Calculated properties

Crystal & Space group & Functional & Bulk modulus [GPa] \\
\hline
B$_2$ErOs & Pnma & DFT (r2SCAN) & 224 \\